Simulation summary

According to PBEsol, ScBiAl2O6 (P4/mmm) has a V/N of 10.0 Å^3/atom.

According to MACE-MPA-0 (machine-learned potential), hexagonal Rb3Sb (#194) (under uniaxial strain of -4.5% in the [1-100] direction) has a V/N of 49.5 Å^3/atom.